Computed values

At the PBE+D3(BJ) level, a sheet of CuSnO2 in P4mm, No. 99 (3L) (remark: doubtful) shows a DOS within ~0.2 eV of E_F of 0.363 states/eV per atom.
According to PBEsol+D3, BaCu2As2 in I4/mmm has a DOS within ~0.2 eV of E_F of 0.471 states/eV per atom.
At the LDA+SOC level, a (11-20) film of AlCu (approximately 10 Å thick) shows a DOS within ~0.2 eV of E_F of 0.294 states/eV per atom.
According to GGA-PBEsol, the Fe5PtNi4(1 1 0) surface in P4/mmm, No. 123 (7.2 Å thick film) has a DOS within ~0.2 eV of E_F of 1.073 states/eV per atom, a spin polarization ratio near the Fermi energy of -61.23 % and a largest on-site spin moment of 2.959 Bohr magnetons.